crystal; case; method; remark; result
hydroxylated monoclinic-phase HfO₂(-111) at 2.3 terminal plus 2.3 bridging OH per nm²; "reaction O-H* + O-Si(SiCl3)Cl2* → (O)2Si(SiCl3)Cl* + HCl (later ligand exchange; following O-H* + Si2Cl6 → O-Si(SiCl3)Cl2* + HCl; the grafted Si is bonded to one OH of the surface; SiCl3 = trichlorosilyl), 1.31 nm² cell"; r2SCAN+rVV10; "a surface group had already gained or lost an atom, unlike in the equation; the saddle covers only part of the step; the starting fragment isn't quite the equation's"; "saddle-point distance R(H···Cl) of the bond formed in the reaction 1.54 angstrom; saddle-point distance R(O···H) of the bond broken in the reaction 1.23 angstrom; saddle-point distance R(Si···Cl) of the bond broken in the reaction 2.78 angstrom; lower bound on the magnitude of the TS imaginary frequency 615 cm^-1"
clean Si(001)-2×1; band of the symmetric Ge-Si stretch of SiH2 bonded to two Ge (one mode per cell) at the reacting site after the step SiH2(g) → SiH2* (at neighbouring atoms of two dimers in one row (bare Ge and bare Ge)), 2.4 nm² cell; r2SCAN+rVV10; "not checked against measurements; the product may have lower forms; less sure, as it couples to atoms that were held"; IR band intensity per simulation cell (electric field along the surface normal) 0.4 km/mol
monoclinic ZrO₂; substitutional scandium on the zirconium site adjacent to substitutional silicon on the zirconium site, charge -1; DFT (r2SCAN); such values missed their lab check; "initial-state O 1s core-level binding energy shift relative to the pristine crystal for an atom 2.9 Å from the defect center (higher value of 2 inequivalent site types at that distance) 0.25 eV; ΔE_B(O 1s) w.r.t. perfect bulk (initial-state approx., 1 atom, 3.0 Å from defect center) -0.33 eV; ΔE_B(O 1s) w.r.t. perfect bulk (initial-state approx., 1 atom, 3.2 Å from defect center) -0.59 eV; ΔE_B(O 1s) w.r.t. perfect bulk (initial-state approx., 1 atom, 3.6 Å from defect center) -0.29 eV; ΔE_B(O 1s) w.r.t. perfect bulk (initial-state approx., 1 atom, 4.0 Å from defect center) -0.75 eV; ΔE_B(O 1s) w.r.t. perfect bulk (initial-state approx., 1 atom, 4.4 Å from defect center) -0.70 eV"
Si₂N₂O; O primary knock-on atom (PKA), sinoite structure, axes c < b < a, bonded to 2 Si, 200-atom cell at 0 K, kicked about 3° off [010], 74° from pointing at a bonded neighbour, on a line that passes 1.6 Å from the Si atom 0.4 Å ahead; r2SCAN molecular dynamics; "this method missed its lab check in oxides; from the kinematics of one head-on collision with a free atom"; "minimum xenon ion kinetic energy to reach the recoil threshold for any stable defect 46.5 eV; minimum incident electron energy to transfer the threshold displacement energy (any surviving defect) 118 keV"
gaseous [AlMe2Cl]2; name: chlorodimethylaluminium dimer; binary-encounter-Bethe (BEB) theory on G0W0 levels//ωB97X-D3(BJ); not checked against measurements; "total electron impact ionisation cross-section at 12 eV 0.587 Å²; total electron impact ionisation cross-section at 15 eV 3.33 Å²; total electron impact ionisation cross-section at 20 eV 9.84 Å²; total electron impact ionisation cross-section at 30 eV 18.4 Å²; total electron impact ionisation cross-section at 50 eV 24.7 Å²; total electron impact ionisation cross-section at 70 eV 25.5 Å²"
•Si≡Si3 defect near the HfO₂/Si(001) interface; 0.6 Å into the Si from interface 1, the upper (001) face of Si against HfO2, total charge 0, reaction: Si-H + NH3 → Si-NH2 + H2; HISS; "one path at one site in one model; the bonds that change differ from those named; not checked against measurements"; "ΔE_IS relative to a lone neutral passivated DB and NH₃ gas 1.00 eV; saddle-point energy measured from the neutral passivated site and a gas-phase NH₃ molecule at infinite separation 1.32 eV; E_FS relative to isolated neutral passivated site + NH₃(g) 0.76 eV"
bixbyite In₂O₃; substitutional nitrogen on the oxygen site adjacent to an indium vacancy, charge 0, spin 1, on the In site with 6 O at a mean 2.19 Å, about C1 symmetry, nucleus: In with 5 O at 2.12 to 2.16 Å, 3.42 Å from the atom with the most spin; hybrid DFT (HSE06); the isotropic part lacks core polarization; "indium-115 isotropic HFC constant 24.7 MHz; ¹¹⁵In dipolar hyperfine coupling T (A∥ = A_iso + 2T) 3.18 MHz"
GaN(0001) with three F for every four top Ga atoms, after adsorption of 1.0 HF per nm²; 1.05 nm² cell; r2SCAN+rVV10; the polar slab has an unscreened field; "mean Bader charge of added F bonded to 3 Ga -0.77 e; mean F-Ga bond length for added fluorine bonded to 3 Ga 2.169 angstrom"
amorphous Ga-Zn oxide (Ga:Zn = 1:5); "Ga atom (bonded to 4 O; 3.95 Å from the defect) at an O vacancy holding one H (charge +1; as H on metal; the missing O was bonded to 1 Ga and 3 Zn; nearest metals Zn at 1.7 Å, Zn at 2.1 Å, Zn at 2.2 Å, Ga at 3.0 Å and Zn at 3.4 Å)"; DFT (r2SCAN); "such values missed their lab check; a learned potential made the glass"; "⁷¹Ga QCC (C_Q) -17.8 MHz; asymmetry η_Q of the quadrupole coupling tensor 0.47"
OH-terminated α-quartz SiO₂(0001) (geminal silanols, 9.7 OH/nm²); "etch step (*O)SiF3 + H(g) → *O• + SiHF3(g) (H• breaking the last Si-O back bond, from the Si side; once the site has reacted with 1 HF), 1.44 nm² cell"; rev-vdW-DF2//r2SCAN+rVV10; not checked against measurements; "adsorption energy E_ads before reaction (negative = exothermic) -0.05 eV; ΔE (separated reactants → separated products) 1.71 eV; reaction energy before product desorption (relative to isolated reactants) 1.35 eV; energy required to desorb the volatile reaction product 0.36 eV"
gas-phase dissociative electron attachment e⁻ + MoCl5(OSiMe3) → MoCl5 + OSiMe3⁻; -; PBE0-D3(BJ)//ωB97X-D3(BJ); not checked against measurements; thermochemical threshold E_th(0 K) -0.24 eV
amorphous GaZnO_x (Ga/Zn = 1/1); O atom (bonded to 3 Ga at 1.87 to 2.07 Å), defect-free, quenched sample 4; LAK on r2SCAN geometries; "such values missed their lab check; a learned potential made the glass"; C_Q(¹⁷O) 4.81 MHz